First-principles data

* SiH3(NEt2) adsorbed on α-quartz SiO2(0001) with 9.7 geminal silanols per nm², coverage 0.70 per nm², intact: r2SCAN+rVV10 smallest H-acceptor separation among surface-donated O-H···N hydrogen bonds 1.60 Å, largest adsorption-induced change in Si-N bond length 0.041 Å, largest adsorption-induced change in C-N bond length 0.025 Å
* TiCp(OMe)3 adsorbed on hydroxylated α-Al2O3(0001), with 15.3 bridging OH per nm², 0.73 intact molecules per nm²: r2SCAN+rVV10 d_min(H···O) for O-H···O hydrogen bonds donated by the surface 1.80 Å, largest adsorption-induced change in Ti-O bond length 0.023 Å, largest adsorption-induced change in Ti-C bond length 0.021 Å, largest adsorption-induced change in C-O bond length 0.019 Å